Calculated properties

At the PBE level, a neutral H interstitial in LuFeGaO4 [R3m] (28-atom cell) shows a maximum host-atom displacement of 0.371 Å.
According to AM05, the (110) surface of argutite (GeO2) (6.3-Å-thick slab) (remark: doubtful: it includes the strain energy of another functional's geometry) has a surface energy γ of 0.72 J/m^2.
According to PBE, the (110) surface of tetragonal RhPtAl2 [P4/mmm, No. 123] (11.0-Å-thick slab) has an average nearest-neighbor distance ⟨dNN⟩ of 2.560 Å, a height difference between the highest and lowest nuclei in the film of 8.923 Å and a minimum nearest-neighbour distance of 2.473 Å.
According to PET-OMat-S (machine-learned potential), monoclinic ordered AlSb0.25P0.25As0.5 [Pm, No. 6] has a formation enthalpy of -0.40 eV atom⁻¹.